HSE06 ΔSCF on r2SCAN geometries gives a Ga atom (neighbours O at 1.87, 1.87, 1.94, 2.01 and 2.01 Å; nearest metal Zn at 2.87 Å) in amorphous 1:3:6 indium-gallium-zinc oxide (defect-free, melt-quenched sample 7) (remark: not checked against measurements; a learned potential made the glass) a Ga 2p chemical shift in binding energy, referenced to the average of all Ga sites in the defect-free film of -0.24 eV.
DFT (r2SCAN) predicts that boron interstitial in amorphous Ti₃₈B₂₅N₃₇ (seeded in the largest open-volume sites and relaxed, site-averaged) (remark: not checked against measurements; a learned potential made the glass) has a solution energy with bulk boron as the reference state of 0.37 eV.